First-principles data

[RPBE] Ni replacing Si at the coincidence heterointerface of the tetragonal polymorph of WSi₂, (110) face, and the Ti-terminated (111) face of TiN, area per solute 0.71 nm², supercell with 4:9 surface cells, rotation angle 0.2°, in-plane strains in TiN of 1.2% and 0.4% (remark: the same calculation in r2SCAN missed its lab check; an idealized interface, with no sites tried inside the TiN; the conductor would break within itself first): ΔW_sep per solute atom (Rice-Wang), solute on the WSi₂ fracture surface, negative for embrittlement = -0.68 eV
[r2SCAN] Cd-substituted ZnO in the layered hexagonal phase, kept flat, with Cd at 8.33% cation-site occupancy, epitaxially strained to the (0001) plane of the wurtzite phase at +2% biaxial strain, single Zn₄₄Cd₄O₄₈ SQS (remark: not checked against measurements): ΔE vs. wurtzite film = 150.7 meV per formula unit
[r2SCAN+rVV10] Pca21 HfO₂ with N replacing 3.12% of the anions and H replacing 3.12% of the anions, supercell of Hf₃₂O₆₀N₂H₂, σij = 0 for all components: average volume per cation = 33.16 Å^3, average polar anion displacement relative to the fluorite structure = 0.279 Å
[DD-r2SCAN] monoclinic ZrO2 (P21/c), Cl on O's site, on the O site with 3 Zr neighbours at a mean 2.09 Å, net spin 0 μB at charge +1 and 1 μB at charge 0: configuration-coordinate difference ΔQ between the q = +1 and q = 0 equilibrium geometries = 1.81 amu^½ Å, largest atomic displacement between the +1 and 0 charge states = 0.18 Å
[rev-vdW-DF2] cyclic surface species [CH₂CH₂CH₂CH₂CH₂] on the Al termination of NiAl(100) (remark: this method missed its lab check): energy of adsorption (negative = exothermic) = -0.40 eV, energy of formation from CH₄(g) and H₂(g) = 3.06 eV
[r2SCAN] amorphous Ga-Zn mixed oxide with a molar Ga-to-Zn ratio of 5:1, Ga atom (neighbours O at 1.78, 1.84, 1.88 and 2.09 Å; nearest metal Ga at 3.11 Å; 1.68 Å from the defect) at an O vacancy (charge +2; the missing O was bonded to 3 Ga; nearest metals Ga at 1.7 Å, Ga at 2.4 Å, Ga at 2.7 Å, Ga at 2.9 Å and Ga at 3.2 Å) (remark: not checked against measurements; a learned potential made the glass; without the cell's charged background, about 0.2 eV higher per unit of positive charge; with the core hole its sign may differ): initial-state Ga 1s core-level shift (CLS) from the mean Ga binding energy in the defect-free film = 0.45 eV, initial-state Ga 1s core-level binding energy shift relative to the same atom in the defect-free structure = 1.04 eV
[r2SCAN+rVV10//rev-vdW-DF2] the reaction RuH2(PF3)4* → RuH(PF3)4* + H* on Ru(0001) precovered with 7.5 O per nm², 1.59 nm² cell (remark: the same calculation in rev-vdW-DF2 missed its lab check on clean surfaces' barriers; an adsorbed state may be short-lived; it may split as it lands): Ea from the adsorbed reactant = 0.55 eV
[HSEsol] BN (F-43m), Be on B's site next to Be on B's site, in its lowest form at each charge (remark: the spin is unsure; not checked against measurements): lowest principal value of the force dipole tensor at defect charge q = 0 (positive when it dilates the crystal) = 2.8 eV, intermediate eigenvalue of the elastic dipole tensor in charge state 0 (positive for lattice expansion) = 18.3 eV, maximum eigenvalue of the elastic dipole tensor Pij for q = 0 (positive = expansive) = 19.1 eV